Simulation summary

FeNiSi (space group Pnma), (101) facet
functional: r2SCAN
surface energy: 2.1 J/m²

Cu₃NiO₄ (space group P4/mmm)
functional: r2SCAN+U
formation energy: -0.8 eV per atom

Tm₅ZrMnCo₉Si₂ (space group P3m1)
functional: r2SCAN
shear modulus: 61 GPa
Young's modulus: 157 GPa

Ag2Th2N2TeSe (space group P4/nmm)
functional: HSE06
calculated band gap: 1.3 eV

Y₃SbO₆ (space group I2₁3)
functional: r2SCAN
shear modulus: 51 GPa
Young's modulus: 135 GPa

BaSnGe (space group P3̄m1), (011̄2) facet
functional: r2SCAN
surface energy: 0.5 J/m²

Os₃O₅(OH) (space group Pmn2₁)
functional: r2SCAN
largest atomic moment: 0.42 μB
magnetisation: 0.00 T
size of the spin polarisation at Fermi level: 0.00 %
lead of parallel spins over the best other order: -9 meV per magnetic atom

SiP₂O₇ (space group P6₃/m)
functional: HSE06
calculated least direct gap: 8.19 eV

Ni₂Sc₂Te₅ (space group C2/m)
functional: r2SCAN+rVV10
remark: the magnetic order is undecided
largest atomic moment: 0.39 μB
magnetisation: 0.01 T
size of the spin polarisation at Fermi level: 1 %
lead of parallel spins over the best other order: -1 meV per magnetic atom

KMn₂H₆ (space group Fm3̄m)
functional: r2SCAN
volume: 12 Å³ per atom

YV₅Co₃ (space group Pmma)
functional: r2SCAN
calculated band gap: 0.0 eV

Sc₉Ti₁₆N₃₀ (space group C2/m)
functional: r2SCAN
formation energy: -1.8 eV per atom